Simulation summary

1. sample 14 of the contact of amorphous Ti0.50Si0.50 on silicon with Si replaced by As at plane 4, site 4 (4 Si neighbours): r2SCAN (our DFT code, on VASP's structure) energy change on segregation from the bulk -0.31 eV, change in electron Schottky barrier height -0.450 eV